{"compound": "Sn3SiC4", "space_group": "P-43m", "system": "P substitutional on Sn, 1 in 12", "method": "revPBE+D3(BJ)", "calculated maximum bandgap in the neighbourhood of the Fermi energy [eV]": 1.574, "calculated highest occupied to lowest unoccupied eigenvalue gap [eV]": 0.000}
{"compound": "Hf2ZrTiSi4", "space_group": "Pm", "system": "Y substitutional on Hf (site 2 of 2), under +4.5% of biaxial strain in the (001) plane (on the ordered crystal's own axes), 25% Y", "method": "SCAN", "N(E) within ~0.4 eV of EF [states/eV per atom]": 0.346}
{"compound": "GaAlO3", "space_group": "R32", "system": "neutral missing O atom (site 2 of 2), 40-atom cell, from the pure elements", "method": "DFT (LDA)", "remark": "doubtful: it includes the strain energy of another functional's geometry", "defect formation enthalpy ΔHf [eV]": 6.98}
{"compound": "HfTiGe2O8", "space_group": "Immm", "method": "r2SCAN+rVV10", "average volume per atom [Å3/atom]": 10.4}